Task: estimate the r2SCAN result for Zr2Fe8Si3Ge [#38] (remark: doubtful).
Answer: formation enthalpy -0.35 eV per atom